DFT results

| compound | space group | system | method | result |
|---|---|---|---|---|
| tetragonal MgNaSb | P4/nmm | $\mathrm{Te_{Sb}}$, 1 out of 16 | DFT (PBEsol) | calculated widest gap in the density of states around E$_{F}$ 1.007 eV; calculated energy separation between the highest filled and lowest empty states 0.000 eV |
| rhombohedral Mo$_{2}$VTi$_{2}$ | R$\bar{3}$m | (0001) slab, 18.0-Å-thick slab | r2SCAN meta-GGA | N(E) within ~0.2 eV of E$_{F}$ 1.181 states/eV per atom |